Computed values

We ran scalar-relativistic r²SCAN on an isolated neutral C–N atom pair (lowest electronic state found, relative to the separate atoms) (remark: not checked against measurements) and found that its V(r = 0.25 Å) is 660.4 eV, its V(r = 0.3 Å) is 444.2 eV, its V(r = 0.35 Å) is 314.8 eV, its V(r = 0.4 Å) is 232.7 eV, its V(r = 0.45 Å) is 175.2 eV and its V(r = 0.5 Å) is 130.0 eV.

We ran r²SCAN ΔSCF on a Hf atom (bonded to 5 O at 1.98 to 2.40 Å; 2.5 Å into the monoclinic HfO2(010) from the electrode's outer plane) in a stack of monoclinic HfO2(010) between Mo(110) electrodes (remark: atoms' shifts narrowly missed their lab check; one small model of the interface; a final state screened by an electron from the metal, up to 1 eV under the poorly screened one; the oxide's binding energies are probably too high) and found that its Hf 4f binding energy relative to gas-phase HfF4 (solid referenced to the Fermi level, gas to the vacuum level) is -9.03 eV.

We ran transition-state theory on rev-vdW-DF2//r²SCAN+rVV10 on the reaction Ru(tmm)(CO)3 → Ru(tmm)(CO)2* + CO* (Ru(tmm)(CO)3 = tricarbonyl(trimethylenemethane)ruthenium) at a full inhibitor layer of 2,2,6,6-tetramethyl-3,5-heptanedione (enol) (bound by Hthd → C11H19O2* + ½ H2; 1.9 per nm²), less one molecule per cell, on bare Ru(0001) (1.57 nm² cell, gas at 10 Pa) (remark: not checked against measurements; the inhibitors move aside, over an unknown barrier; with estimated vibrations) and found that its base-10 logarithm of the reverse rate coefficient in s⁻¹ at 250 °C is 9.7 and its base-10 logarithm of the reactive sticking coefficient, 250 °C is 0.0.

We ran RPBE on rescaled rev-vdW-DF2 geometries on an adsorbed N atom on the Rh(111) surface (1.8 N atoms/nm², most stable site) (remark: the same calculation in rev-vdW-DF2 missed its lab check on pure metals) and found that its adsorption energy of N relative to gas-phase NH3 − 3/2 H2 (negative = exothermic) is 0.68 eV.